Calculated properties

Q: What does r2SCAN+rVV10//rev-vdW-DF2 give for H adatom on Si-terminated tetragonal MoSi₂(112) at an H precoverage of 7.3 nm⁻² (periodic surface cell of 1.65 square nanometres) (remark: the same calculation in rev-vdW-DF2 missed its lab check on clean surfaces)?
A: The formation energy (against H2(g)) is -0.37 eV.

Task: estimate the hybrid DFT (HSE06) result for a Ge vacancy near the interface of SiO2 on Si0.5Ge0.5(001) strained to Si (2.0 Å into the Si0.5Ge0.5 from interface 2, at a site bonded to 1 Ge + 3 Si, Fermi level at the VBM of Si0.5Ge0.5, against Ge) (remark: one site in one model; a nearby site is lower; a lower state of another sort isn't counted; the defect moves or rebonds away from this site; includes a wider rearrangement of the stack; not checked against measurements).
Answer: formation energy (charge -2) 4.03 eV

Task: estimate the RPBE//rev-vdW-DF2 result for N adatom on N-precovered (10.7 per nm²), Al-terminated Al₃Ti(110) (periodic surface cell of 1.4 square nanometres) (remark: the same calculation in rev-vdW-DF2 missed its lab check on clean surfaces; the surface itself rearranges).
Answer: formation energy (against NH3(g) and H2(g)) -0.82 eV and change in adsorption energy from the clean surface (positive if weaker) -0.79 eV

Task: estimate the hybrid DFT (HSE06) result for a Ga vacancy near the interface of SiO2 on the polar faces of Al0.25Ga0.75N (5.8 Å into the Al0.25Ga0.75N from interface 1, the metal face, (0001), of Al0.25Ga0.75N against SiO2, at a site bonded to 4 N, Fermi level at the VBM of Al0.25Ga0.75N, against α-Ga) (remark: one site in one model; the defect moves or rebonds away from this site; includes a wider rearrangement of the stack; not converged with the cell's size; an unsure charge correction; a hybrid's energy for a metal is a doubtful reference; not checked against measurements).
Answer: formation energy (charge +3) 4.79 eV